Computed values

clean Cu(111) vs. amorphous HfO2 with 6.7 OH/nm², initial uptake of trichloro(cyclopentadienyl)hafnium after the inhibitor bis(dimethylamino)dimethylsilane (100 Pa; a layer with a one-molecule gap in each cell wherever it stays), precursor supplied at 10 Pa
functional: transition-state theory on rev-vdW-DF2//r²SCAN+rVV10 (no better than guessing on published processes)
remark: this method missed its lab check on sticking probabilities; first steps on ideal surfaces, not a film's selectivity; one patch of a glass that a learned potential made; the limits are for a further step that takes 1 s or no time; this approach missed its lab check on selectivity; uptake on HfO2 may be too high
lower limit of log10 of the uptake-rate ratio Cu(111)/HfO2 at 150 °C: -8.9
lower limit of log10 of the uptake-rate ratio Cu(111)/HfO2 at 250 °C: -9.3
lower limit of log10 of the uptake-rate ratio Cu(111)/HfO2 at 350 °C: -9.6
maximum log10 ratio of uptake rates, Cu(111) over HfO2, at 150 °C (upper bound): 0.6
maximum log10 ratio of uptake rates, Cu(111) over HfO2, at 250 °C (upper bound): 1.2
maximum log10 ratio of uptake rates, Cu(111) over HfO2, at 350 °C (upper bound): 1.3